compound & space group & theory & ΔEf [eV/atom] \\
\hline
Mn4Co8Ga3Si & R-3m & DFT-r2SCAN & -0.29 \\